{"compound": "clean W(110)", "system": "reaction MoCl5 → MoCl4* + Cl* at a full inhibitor layer of acetone (bound by acetone → C3H5O* + ½ H2; 4.7 per nm²), 1.48 nm² cell", "method": "r²SCAN+rVV10", "remark": "not checked against measurements; an unconfirmed saddle; the adsorbed precursor is ionized, so this holds only at about one per cell; the inhibitors move aside, over an unknown barrier", "transition-state energy relative to the adsorbed state [eV]": 0.54}